{"compound": "initially bare Si(100), with buckled dimers (p(2×2)), after adsorbing 0.8 HCl per nm²", "system": "1.18 nm² cell", "method": "r²SCAN+rVV10", "remark": "from a provisional projection", "⟨ICOHP⟩ of H–Si bonds, added H bound to 1 Si [eV]": -6.09, "mean BO(H–Si) by ICOBI, added H bonded to 1 Si": 0.94}